[DFT-PBEsol] NbVSr2O6 (C2/m, monoclinic), FM: lattice constant a = 9.595 Å, lattice constant b = 5.539 Å, lattice constant c = 5.540 Å, density = 5.734 g/cm³, mean distance to the nearest neighbour = 2.098 Å, β of the conventional cell = 125.3 °
[MACE-MPA-0 (machine-learned potential)] cesium dihydrogen phosphate (CsH2PO4) (Fdd2, orthorhombic): formation energy = -2.01 eV per atom [experimental value: CsH2PO4 (P21/m): formation enthalpy = -374 kcal/mol (298 K)]
[PET-OMat-S (machine-learned potential)] Au8Ni (I4/mmm, tetragonal): elastic constant C44 = 27.99 GPa, Poisson's ratio (Hill average) = 0.452, longitudinal speed of sound in a polycrystal = 2.993 km/s, transverse speed of sound in a polycrystal = 0.883 km/s, elastic Debye temperature = 116.2 K
[PET-OMat-S (machine-learned potential)] neptunium nitride (NpN) (P63/mmc, hexagonal): shear modulus (Hill average) = 35.81 GPa, Young's modulus (Hill average) = 99.34 GPa, energy relative to the rocksalt structure = 327.5 meV/atom, Poisson's ratio (Hill average) = 0.387, longitudinal speed of sound in a polycrystal = 3.726 km/s, transverse speed of sound in a polycrystal = 1.599 km/s
[r2SCAN+D3(BJ)] W3NbS3Se5 (P3m1, trigonal), +2% biaxial strain in (0001), no Poisson relaxation: density of states within about 0.4 eV of the Fermi level = 0.236 states/eV per atom, energy relative to the unstrained cell = 11.94 meV/atom, mean in-plane stress, positive in tension = 4.786 GPa
[TASK] Ce2CN2O2 (P-3m1, trigonal): density of states within about 0.2 eV of the Fermi level = 0.360 states/eV per atom, spin polarisation near the Fermi level = 100 %, largest spin moment on one atom = 0.969 μB
[DFT-HSE06] AlPtTa6 (Pm-3, cubic), lattice fixed to that of V6PtAl: density of states within about 0.2 eV of the Fermi level = 0.690 states/eV per atom
[DFT-HSE06] SnLa2BaO6 (R-3, rhombohedral): formation energy = -2.83 eV per atom